Calculated properties

Crystal	Space group	System	Method	Remark	Result
a-SiCN:H with 39 at.% H (modeled as Si36N22C28H54)	-	reaction Si-N + HBr → Si-Br + H-N of one molecule with one Si-N bond, minimum from a search over such bonds	r2SCAN+rVV10	this method missed its lab check on reaction energies; the glass is a bond-switching model	reaction energy relative to the gas-phase molecule and the pristine glass (negative = exothermic) -1.67 eV
the gas-phase ion-pair formation e⁻ + SiF3(NEtMe) → SiF2(NEtMe)⁺ + F⁻ + e⁻	-	-	B2GP-PLYP-D3(BJ)//ωB97X-D3(BJ)	not checked against measurements	thermochemical threshold at 0 K 10.53 eV
SnBr4 adsorbed on α-cristobalite SiO2(101) with 4.9 single silanols per nm²	-	coverage 0.61 per nm², intact	rev-vdW-DF2//r2SCAN+rVV10	the same calculation in r2SCAN+rVV10 missed its lab check	adsorption energy, defined as E(adsorbate/surface) − E(surface) − E(free adsorbate) -0.46 eV
cubic SrTiO3	Pm-3m	Cu on Sr's site	r2SCAN with HSE06 band edges	this method missed its lab check	highest stable charge state 1 e; lowest charge state that is stable -1 e
the aqueous cleavage of the Al-Sb bond of Al(OH)2(H2O)-SbH2 (a cluster model of AlSb) by acid hydrolysis with H3O⁺	-	3 further explicit waters, etchant at 1 mol/L, hydrolysis	PBE0-D3(BJ)/SMD//B3LYP-D4	this method missed its lab check; the change with temperature is unreliable; the metal has fewer neighbors than in many solids, so may react far more easily than its film; the metal may hold too few waters; ωB97M-V's barriers on metals are below measured ones	log10 of the per-bond transition state theory rate in s⁻¹ at 80 °C in 1 M etchant 6.5; log10 of the per-bond transition state theory rate in s⁻¹ at 160 °C in 1 M etchant 6.5
Ta at the Σ7 (321)[-111] symmetric tilt grain boundary in bcc Mo	-	substituting for Mo 2.0 Å from the boundary plane, one solute atom per 0.93 nm²	DFT (r2SCAN)	this method missed its lab check	solute segregation energy, referenced to a substitutional site in bulk Mo (negative values favour segregation) 0.17 eV
cleavage of the Ge–S bond by HCl in water for the GeH2(OH)-SGeH3 cluster model of GeS2	-	3 additional explicit water molecules, 1 M preassociated etchant, direct pathway without adduct formation	r2SCAN-D4/SMD//B3LYP-D4	this method missed its lab check; the change with temperature is unreliable	per-bond log10 TST rate (rate in s⁻¹) for 1 M preassociated etchant at T = 80 °C 3.3
amorphous oxide with a metal composition of In:Ga:Zn = 1:3:6	-	O atom (bonded to 1 In, 1 Ga and 1 Zn at 1.82 to 2.17 Å), sample 1, generated by quenching, no defect introduced	LAK on r2SCAN geometries	such values missed their lab check; a learned potential made the glass	¹⁷O quadrupole coupling constant (C_Q) 4.46 MHz